DFT results

Compound & Space group & System & Method & Remark & Result \\
\hline
diffusion of the pair of substitutional C and a vacancy on Si sites along the (101) twin boundary in MnP-type NiSi & - & - & r2SCAN & not checked against measurements & activation energy for migration along [010] 0.88 eV; activation energy for migration along [-101] 1.55 eV; migration barrier along the easiest direction, referenced to bulk 0.04 eV; migration barrier in the easiest direction minus the bulk's, plus the segregation energy -0.20 eV \\
N$_{3}$Nb$_{4}$ & I4/mmm & Ga interstitial migration & r2SCAN & not checked against measurements & migration energy in the (001) plane 3.45 eV; upper bound on the 3D migration barrier 4.56 eV; formation energy of the highest transition state for Ga migration, referenced to bulk Ga 7.34 eV \\
hexagonal germanium oxide & - & S interstitial migration, path: the lowest for long-range travel, charge +2 & HSE06 & not checked against measurements & diffusion energy barrier 1.25 eV \\
rhenium & P6$_{3}$/mmc & vacancy-assisted Cd migration, on Re's site, paired with a vacancy of Re & PBEsol on r²SCAN geometries & not checked against measurements & migration energy in the (001) plane 1.88 eV; upper bound on the 3D migration barrier 2.04 eV; E$_{saddle}$,max (solute hops) − E$_{min}$ (solute–vacancy pair) 1.23 eV; impurity–vacancy binding energy (positive if attractive) 0.39 eV \\